We ran G₀W₀@r2SCAN on ZnAl2GeN4 [Pmn21] (start: r²SCAN, carriers: holes) and found that its G0W0 hole effective mass along the lightest direction is 0.98 m_e, its G0W0 hole effective mass along the heaviest direction is 6.63 m_e, its assured valence-band density of states effective mass in the G0W0 approximation is 3.18 m_e, its Nv*K* (holes, G_0W_0) is 2.5 and its assured hole Fermi-surface complexity factor Nv*K* at the G₀W₀ level is 2.5. When Al2 In1 N3 [Cmc21] is calculated with G₀W₀@r2SCAN, the G0W0 hole effective mass along the lightest direction is 0.89 m_e and the G0W0 hole effective mass along the heaviest direction is 3.23 m_e. When Ga2 S1 Si1 [I-42d] (start: r²SCAN, carriers: holes) is calculated with G₀W₀@r2SCAN, the G0W0 hole effective mass along the lightest direction is 0.80 m_e, the G0W0 hole effective mass along the heaviest direction is 0.84 m_e, the assured valence-band density of states effective mass in the G0W0 approximation is 1.78 m_e, the Nv*K* (holes, G_0W_0) is 4.1 and the assured hole Fermi-surface complexity factor Nv*K* at the G₀W₀ level is 2.8.